{"formula": "gas-phase dissociation Ti(NH2)(NMe2)2⁻ → Ti(NH2)(NMe2)⁻ + NMe2", "xc": "ωB97M-V//ωB97X-D3(BJ)", "remark": "not checked against measurements; a ground state's spin is unsure; the ion is at best metastable", "dissociation energy (T = 0 K) [eV]": 3.11}
{"formula": "gas-phase dissociation SnMeI⁻ → SnI⁻ + CH3", "xc": "ωB97M-V//ωB97X-D3(BJ)", "remark": "not checked against measurements", "dissociation energy (T = 0 K) [eV]": 2.21}
{"formula": "dissociation of SO2Cl2⁻ into SOCl2 and O⁻ in the gas phase", "xc": "ωB97M-V//ωB97X-D3(BJ)", "remark": "not checked against measurements", "dissociation energy (T = 0 K) [eV]": 5.23}
{"formula": "the gas-phase dissociation CCl3O⁻ → CCl3 + O⁻", "case": "parent molecule: trichloromethoxy radical", "xc": "ωB97M-V//ωB97X-D3(BJ)", "remark": "not checked against measurements", "dissociation energy (T = 0 K) [eV]": 7.00}
{"formula": "gas-phase dissociation BH2(vinyl)⁻ → BH2 + C2H3⁻", "xc": "ωB97M-V//ωB97X-D3(BJ)", "remark": "not checked against measurements", "dissociation energy (T = 0 K) [eV]": 4.68}
{"formula": "the gas-phase dissociation SiCl3(acac)⁺ (in loosely held pieces) → SiCl2(acac) + Cl⁺", "case": "acac: acetylacetonato", "xc": "ωB97M-V//ωB97X-D3(BJ)", "remark": "not checked against measurements", "dissociation energy (T = 0 K) [eV]": 7.13}
{"formula": "gas-phase dissociation Ti(MeCp)Cl3⁺ → TiCl3 + MeCp⁺", "xc": "ωB97M-V//ωB97X-D3(BJ)", "remark": "not checked against measurements; a ground state's spin is unsure", "dissociation energy (T = 0 K) [eV]": 2.00}
{"formula": "gas-phase dissociation Ru(allyl)2(CO)2⁻ (rearranged) → Ru(allyl)(CO)2⁻ + allyl", "xc": "ωB97M-V//ωB97X-D3(BJ)", "remark": "not checked against measurements", "dissociation energy (T = 0 K) [eV]": 1.06}
{"formula": "unimolecular decomposition SnH3I⁻ → H + SnH2I⁻ in vacuum", "xc": "ωB97M-V//ωB97X-D3(BJ)", "remark": "not checked against measurements", "dissociation energy (T = 0 K) [eV]": 1.33}
{"formula": "gas-phase dissociation CF3CH=CF2⁻ → CF2=CH⁻ + CF3", "case": "parent molecule: 1,1,3,3,3-pentafluoropropene", "xc": "ωB97M-V//ωB97X-D3(BJ)", "remark": "not checked against measurements", "dissociation energy (T = 0 K) [eV]": 2.92}
{"formula": "dissociation of Se(CF3)Cl⁻ into Se(CF3) and Cl⁻ in the gas phase", "xc": "ωB97M-V//ωB97X-D3(BJ)", "remark": "not checked against measurements", "dissociation energy (T = 0 K) [eV]": 1.07}
{"formula": "the gas-phase dissociation TiF(OH)3⁺ → Ti(OH)3⁺ + F", "xc": "ωB97M-V//ωB97X-D3(BJ)", "remark": "not checked against measurements", "dissociation energy (T = 0 K) [eV]": 2.26}